r2SCAN+rVV10 predicts that SiH2(NHtBu)2 adsorbed on bare Pd(111) (coverage 0.61 per nm², reacted: split into SiC8H20N2 (on Pd) and 2 × H (on Pd), 2 Si-H bonds opened) has a summed Bader charge over the original adsorbate atoms of 0.83 e and a work function shift upon adsorption of -1.18 eV.